Calculated properties

[ωB97X-D3(BJ)] gaseous GaF(OH)⁻, singlet, anion of: fluoro(hydroxo)gallium: harmonic vibrational wavenumber (mode 1 of 6, in increasing order) = 207 cm-1, harmonic vibrational wavenumber (mode 2 of 6, in increasing order) = 444 cm-1, harmonic vibrational wavenumber (mode 3 of 6, in increasing order) = 445 cm-1, harmonic vibrational wavenumber (mode 4 of 6, in increasing order) = 528 cm-1, harmonic vibrational wavenumber (mode 5 of 6, in increasing order) = 770 cm-1, harmonic vibrational wavenumber (mode 6 of 6, in increasing order) = 3841 cm-1
[r2SCAN+rVV10] amorphous InGaZnO4 with 6.9 OH per nm², Cl atom (in Cl4Ta; bonded to Ta, and to In of the surface) of reacted TaCl5 (split into Cl4Ta (on In and O) and Cl (on Ga)), coverage 0.86 per nm² (remark: one small patch, and a learned potential made the glass; the surface is metastable, as it has a lower form; other products may be lower): length of the Cl–Ta bond = 2.52 Å, distance from adsorbate Cl to the bonded surface In atom = 2.67 Å, Δz above the uppermost heavy atom of the adsorbate-free surface = 1.0 Å
[DFT-PBEsol] N impurity at the (10-11) symmetric tilt boundary with [1-210] tilt axis in hexagonal close-packed Ru, one solute atom per 0.66 nm² (remark: the same calculation in r2SCAN missed its lab check): solute binding energy at the most stable site relative to an interstitial site in bulk Ru, negative if bound = -0.70 eV
[ωB97X-D3(BJ)] gaseous Ti(CH3O)CpCl2: electric dipole moment = 5.36 D
[HSE06 ΔSCF on r2SCAN geometries] amorphous In-Zn mixed oxide with a molar In-to-Zn ratio of 5:1, O atom (of a hydroxyl; neighbours In at 2.10 Å (which has 4 O), In at 2.29 Å (6 O), In at 2.38 Å (6 O); H at 1.002 Å; 1.0 Å from the defect) at interstitial H (charge +1; as a hydroxyl; nearest metals In at 2.5 Å, In at 2.7 Å, In at 2.8 Å, In at 2.8 Å and In at 2.9 Å) (remark: a learned potential made the glass; without the cell's charged background, about 0.2 eV higher per unit of positive charge): O 1s XPS binding energy shift vs. the mean over O atoms in the defect-free film = 1.56 eV
[DFT (r2SCAN)] amorphous In-Zn mixed oxide with a molar In-to-Zn ratio of 1:3, Zn atom (bonded to 4 O; 3.07 Å from the defect) at interstitial H (charge -1; as H on metal; nearest metals Zn at 1.7 Å, Zn at 1.7 Å, Zn at 2.9 Å, In at 2.9 Å and Zn at 3.1 Å) (remark: not checked against measurements; a learned potential made the glass; usually not the lowest form at this charge; without the cell's charged background, about 0.2 eV higher per unit of positive charge; with the core hole its sign may differ): Zn 1s binding energy shift without final-state effects, relative to the Zn average in the defect-free film = -0.17 eV, Zn 1s binding energy shift in the initial-state approximation, relative to the same atom without the defect = -0.02 eV
[CCSD(T)//ωB97X-D3(BJ)] gas-phase dissociative electron attachment e⁻ + SnH2(vinyl) → SnH(vinyl)⁻ + H (remark: not checked against measurements): thermodynamic threshold energy at 0 K = 0.81 eV
[DFT (r2SCAN)] beta-Si3N4 [P63/m], C on Si's site next to interstitial H, in its lowest form at each charge (remark: not checked against measurements): relaxation volume for q = -1, E_F at the VBM = -2.9 Å^3, relaxation volume for q = -1, E_F at the CBM = -5.2 Å^3, rate of change of the formation energy with equibiaxial tensile strain in (001), charge -1, Fermi level at the top of the valence band = -66 meV/%, dE_f/dε for uniaxial stress ∥ [100] (ε > 0 in tension, q = -1, E_F = E_VBM, min. over orientations) = -80 meV/%, formation energy change per unit tensile strain under [100] uniaxial stress, highest value over orientations, q = -1, E_F at the valence band maximum = 40 meV/%
[r2SCAN on r2SCAN+rVV10 geometries] pristine RuAl(110), W atom (in Cl3W; bonded to 3 Cl, and to 2 Ru and 2 Al of the surface) of reacted WCl5 (split into Cl3W (on Al and Ru) and 2 × Cl (on Al and Ru)), coverage 1.00 per nm² (remark: other products may be lower): Bader atomic charge q(W) in the electronic ground state = 1.46 e, Q_Bader of W (final state, incl. core-hole charge) = 0.99 e, adsorbate Bader electron gain in the core-hole state (overstates charge transfer) = 1.30
[ωB97M-V//ωB97X-D3(BJ)] reaction SnClBr(g) + e⁻ → SnCl⁺(g) + Br(g) + 2e⁻ (remark: not checked against measurements): thermodynamic threshold energy at 0 K = 10.43 eV
[r2SCAN+rVV10] α-cristobalite SiO2(101) with 4.9 single silanols per nm², C atom (in C6H15HfN2; bonded to H, N, C and Hf) of the adsorbed product of the step O-Hf(NEtMe)3* → O-Hf(NEtMe)(NMeCHMe)* + HNEtMe (earlier: Hf(NEtMe)4 binds at O-H and loses NEtMe as HNEtMe), coverage 0.61 per nm² (remark: the product may have lower forms): length of the C–H bond = 1.10 Å, length of the C–N bond = 1.47 Å, bonded C–C distance = 1.52 Å, length of the C–Hf bond = 2.19 Å, Δz above the uppermost heavy atom of the adsorbate-free surface = 2.6 Å
[scalar-relativistic r2SCAN] B + As system (two neutral atoms in free space), lowest electronic state found, positive if the As end is positive: net electric dipole at a pair distance of 0.35 Å = 3.97 D, net electric dipole at a pair distance of 0.4 Å = 2.67 D, net electric dipole at a pair distance of 0.45 Å = 1.18 D, net electric dipole at a pair distance of 0.5 Å = 0.72 D, net electric dipole at a pair distance of 0.6 Å = 0.70 D, net electric dipole at a pair distance of 0.7 Å = 0.90 D